Computed values

## metallic rhodium (Fm-3m, No. 225), Rh-site Ni impurity at the edge dislocation (b = 1/2⟨110⟩), b = 1/2⟨110⟩, line direction ⟨112⟩, slip plane (111), defect spacing of 9.3 Å along the line
r2SCAN on PBEsol geometries results
remark: this method missed its lab check in other metals; relaxed with another moment than this method's
binding energy to the dislocation (positive = attractive): 0.34 eV

## Co (P63/mmc), Cu on Co's site at the prismatic ⟨a⟩ edge dislocation, Burgers vector 1/3⟨11-20⟩, line along [0001], glide plane (1-100), one defect per 8.2 Å of line
r2SCAN on RPBE geometries results
remark: this method missed its lab check in other metals; this method wrongly puts fcc cobalt below hcp
binding energy to the dislocation (positive = attractive): 0.37 eV